Simulation summary

## Nb$_{10}$C$_{7}$ [C2/m, No. 12], (151) surface plane
r2SCAN results
DFT-r2SCAN adsorption energy of atomic hydrogen: -1.19 eV
DFT-r2SCAN adsorption energy of atomic chlorine: -2.87 eV
E$_{ads}$(H) − E$_{ads}$(Cl) (r2SCAN): 1.68 eV